Calculated properties

spinel cadmium indium selenide (100); r2SCAN+rVV10; surface energy per unit area: 0.54 J m⁻²
Ti10Ta5C12 (space group R3), (2-1-19) surface; r²SCAN; surface energy per unit area: 2.10 J m⁻²